{"compound": "Ti2InN", "space_group": "P63/mmc", "system": "Sb substituting for Ti, 1 in 16", "method": "DFT-r2SCAN", "lattice parameter a [Å]": 3.083, "lattice constant c [Å]": 14.50, "average nearest-neighbor distance at the 3-coordinate dopant site [Å]": 2.798, "relative change in mean atomic volume [%]": 4.260}